Calculated properties

VZr2N3 in P-3m1 was studied in PET-OMAD-S (machine-learned potential), where its shear modulus (Hill average) equals 122.0 GPa, its Young's modulus (Hill average) equals 314.3 GPa, its elastic constant C11 equals 383.0 GPa, its elastic constant C12 equals 156.3 GPa, its elastic constant C13 equals 194.9 GPa and its elastic constant C33 equals 366.4 GPa.

Within AM05, TiSiO4 in F-43m is found to have a shear modulus (Hill average) of 25.59 GPa, a Young's modulus (Hill average) of 71.45 GPa, an elastic constant C11 of 137.3 GPa, an elastic constant C12 of 103.7 GPa and an elastic constant C44 of 33.92 GPa.